With B3LYP-D4/C-PCM, we obtain for the second transition structure for Ti-N bond cleavage by HCl in aqueous solution, Ti(OH)<sub>3</sub>-NH<sub>2</sub> cluster for the oxidised surface of a nitride of Ti (3 further explicit waters, etchant at 1 mol/L, its parts already together, a path on which the metal first binds the new group; at this point: Ti-N breaks) a distance between the central Ti and the leaving N of 2.966 Å and an abs(ν<sub>imag</sub>) of 142 1/cm.
Calculations on the gas-phase protolysis Ti(NH2)CpCl2 + NH3 → Ti(NH2)2CpCl + HCl with ωB97X-D3(BJ) yield a r_Ti–N (new bond in product 1) of 1.89 Å, a Mayer bond order of the new Ti-N bond in the first product of 1.19, a first product's Hirshfeld charge on titanium of 0.42 e, an interatomic distance R(H-Cl) of the newly created bond in the second product of 1.28 Å and a Mayer bond order between the newly bonded H and Cl atoms in the second product of 0.99.